## NbWTiC3 (space group P3m1)
BEEF-vdW results
ΔH_f: 0.0 eV per atom